Calculations on Mg3ZnCd (Cm) with SCAN (remark: doubtful: it includes the strain energy of another functional's geometry) yield a formation energy referenced to the Immm phases of Mg<sub>3</sub>Zn<sub>2</sub> and Mg<sub>3</sub>Cd<sub>2</sub> of 9.270 meV atom⁻¹.

Calculations on ordered Mg<sub>0.6</sub>Zn<sub>0.3</sub>Cd<sub>0.1</sub> (Cm) with SCAN (remark: doubtful: it includes the strain energy of another functional's geometry) yield a formation energy referenced to the Immm phases of Mg<sub>3</sub>Zn<sub>2</sub> and Mg<sub>3</sub>Cd<sub>2</sub> of 6.124 meV atom⁻¹.

Calculations on ordered Mg<sub>0.6</sub>Zn<sub>0.1</sub>Cd<sub>0.3</sub> (Cm) with PET-MAD-S 1.6 (machine-learned potential) (remark: doubtful: the cell and its end members may not have kept one structure) yield a formation energy referenced to the Immm phases of Mg<sub>3</sub>Zn<sub>2</sub> and Mg<sub>3</sub>Cd<sub>2</sub> of 7.660 meV atom⁻¹.